Calculated properties

1. bare α-Al2O3(0001), ordered monolayer of the phosphonic acid C10H6F17O3P (R-PO(OH)2 → RPO3H* + H*, R = 1H,1H,2H,2H-perfluorodecyl, H* on a surface anion): rev-vdW-DF2 (remark: this kind of calculation missed its lab check; at one density or more, protons moved, so the layer isn't quite the equation's product; at one density or more, includes a rearrangement of the surface) packing density with the lowest energy per molecule among 2.04, 2.56 and 3.41 2.56 molecules/nm²
2. bare anatase TiO2(101), ordered monolayer of the phosphonic acid C2H7O3P (R-PO(OH)2 → RPO3H* + H*, R = ethyl, H* on a surface anion): optB88-vdW on rev-vdW-DF2 geometries (remark: this kind of calculation missed its lab check; at one density or more, protons moved, so the layer isn't quite the equation's product) packing density with the lowest energy per molecule among 2.58, 3.45 and 5.17 2.58 molecules/nm²
3. clean Ta(110), ordered monolayer of the thiol C2H6S (R-SH → RS* + ½ H2, R = ethyl): r2SCAN+rVV10 on rev-vdW-DF2 geometries (remark: this kind of calculation missed its lab check) packing density with the lowest energy per molecule among 3.72, 4.35 and 5.21 3.72 molecules/nm²
4. clean Cu(111), ordered monolayer of the amine C10H6F17N (R-NH2 → RNH2*, R = 1H,1H,2H,2H-perfluorodecyl): rev-vdW-DF2 (remark: this kind of calculation missed its lab check) packing density with the lowest energy per molecule among 2.6, 3.04 and 3.64 3.04 molecules/nm²
5. clean monoclinic HfO$_{2}$(001), ordered monolayer of the thiol C18H38S (R-SH → RS* + H*, R = octadecyl, H* on a surface anion): BEEF-vdW on rev-vdW-DF2 geometries (remark: this kind of calculation missed its lab check; at one density or more, includes a rearrangement of the surface) coverage Γ with the lowest energy per adsorbed molecule (2.53 or 3.79) 2.53 molecules/nm²
6. clean TiN(100), ordered monolayer of the phosphonic acid C12H27O3P (R-PO(OH)2 → RPO3H* + ½ H2, R = dodecyl): BEEF-vdW on rev-vdW-DF2 geometries (remark: this kind of calculation missed its lab check) packing density with the lowest energy per molecule among 3.2, 3.74 and 4.48 3.20 molecules/nm²
7. clean Co(0001), ordered monolayer of the thiol C4H10S (R-SH → RS* + ½ H2, R = butyl): rev-vdW-DF2 (remark: this kind of calculation missed its lab check) packing density with the lowest energy per molecule among 3.81, 4.76 and 5.44 3.81 molecules/nm²
8. clean Mo(110), ordered monolayer of the phosphonic acid C10H6F17O3P (R-PO(OH)2 → RPO3H* + ½ H2, R = 1H,1H,2H,2H-perfluorodecyl): r2SCAN+rVV10 on rev-vdW-DF2 geometries (remark: this kind of calculation missed its lab check) packing density with the lowest energy per molecule among 2.38, 2.86 and 3.58 3.58 molecules/nm²